First-principles data

Within HSE, Ge2Sb4SeTe7 (space group Pm) (+2.25% shear strain between [010] and [001]) is found to have a computed bandgap of 0.38 eV.